* reactant complex of the gas-phase ligand exchange Si(CH3)3(N(CH3)2) + Zn(C2H5)2 → Si(CH2CH3)(CH3)2(N(CH3)2) + Zn(C2H5)(CH3), multiplicity = 1: PBE0-D3(BJ)//ωB97X-D3(BJ) (remark: not checked against measurements) relative enthalpy at 298 K (vs. separated reactants) -35.6 kJ/mol
* post-reactive complex in the gas-phase reaction of WOF4 with HCl to give WOClF3 and HF, multiplicity = 1: ωB97M-V//ωB97X-D3(BJ) (remark: not checked against measurements) relative enthalpy at 298 K (vs. separated reactants) -7.2 kJ/mol
* pre-reactive complex of the abstraction TiI4 + CH3 → TiI3 + CH3I in the gas phase, multiplicity = 2: PBE0-D3(BJ)//ωB97X-D3(BJ) (remark: not checked against measurements) relative enthalpy at 298 K (vs. separated reactants) -4.7 kJ/mol
* the reactant complex of the gas-phase abstraction MoH2Cp2 + CH3 → MoHCp2 + CH4, doublet: PW6B95-D3(BJ)//ωB97X-D3(BJ) (remark: not checked against measurements) relative enthalpy at 298 K (vs. separated reactants) -5.2 kJ/mol
* reactant-side complex on the gas-phase abstraction pathway from Nb(CH3O)5 + H to Nb(CH3O)4(HCHO) + H2, multiplicity = 2: PW6B95-D3(BJ)//ωB97X-D3(BJ) (remark: not checked against measurements) relative enthalpy at 298 K (vs. separated reactants) -1.7 kJ/mol
* product complex of the gas-phase protolysis Ir(EtCp)(cod) + HI → Ir(cod)I + EtCpH, singlet; EtCpH: 1-ethylcyclopentadiene, cod: 1,5-cyclooctadiene: r2SCAN-D4//ωB97X-D3(BJ) (remark: not checked against measurements) relative enthalpy at 298 K (vs. separated reactants) -53.3 kJ/mol
* the product complex of the gas-phase ligand exchange Hf(CH3O)4 + Al(CH3)3 → Hf(CH3O)3(CH3) + Al(CH3O)(CH3)2, singlet: PW6B95-D3(BJ)//ωB97X-D3(BJ) (remark: not checked against measurements) relative enthalpy at 298 K (vs. separated reactants) -172.5 kJ/mol
* product complex of the gas-phase reaction Hf(CH3O)(MeCp)2(CH3) + Si(OH)(NH2)3 → Hf(OSi(NH2)3)(MeCp)2(CH3) + CH3OH, singlet; second reactant: a molecular model of a silanol on nitride; surface modeled: silicon nitride: ωB97M-V//ωB97X-D3(BJ) (remark: not checked against measurements) relative enthalpy at 298 K (vs. separated reactants) -58.8 kJ/mol
* reactant complex of the gas-phase abstraction Ru(EtCp)2 + OH → Ru(cyclo[C(CHCH3)CHCHCHCH])(EtCp) + H2O, multiplicity = 2: ωB97M-V//ωB97X-D3(BJ) (remark: not checked against measurements) relative enthalpy at 298 K (vs. separated reactants) -21.9 kJ/mol
* the product complex of the gas-phase protolysis Ti(N(CH3)2)4 + HCl → Ti(N(CH3)2)3Cl + HN(CH3)2, singlet: r2SCAN-D4//ωB97X-D3(BJ) (remark: not checked against measurements) relative enthalpy at 298 K (vs. separated reactants) -138.3 kJ/mol
* complex formed by ZrCl4 and SiH3N(CH3)2 in the gas phase before they exchange ligands to produce Zr(N(CH3)2)Cl3 and SiH3Cl, multiplicity = 1: r2SCAN-D4//ωB97X-D3(BJ) (remark: not checked against measurements) relative enthalpy at 298 K (vs. separated reactants) -64.4 kJ/mol
* reactant complex (RC) for SiCl3(CH2CH2CH3) + Si(O)(OSiH3)3 → SiCl3(CH2CH2CH2) + Si(OH)(OSiH3)3 in the gas phase, doublet; second reactant: a molecular model of a non-bridging oxygen, which is an Si-O radical; surface modeled: silica: r2SCAN-D4//ωB97X-D3(BJ) (remark: not checked against measurements) relative enthalpy at 298 K (vs. separated reactants) -25.0 kJ/mol